Computed values

| crystal | symmetry | theory | remark | energy of mixing from WO3 and MoO3 in the Pbcm structure [meV/atom] |
|---|---|---|---|---|
| orthorhombic ordered Mo0.5W0.5O3 | No. 28 | HISS | doubtful: the cell and its end members may not have kept one structure | 4.697 |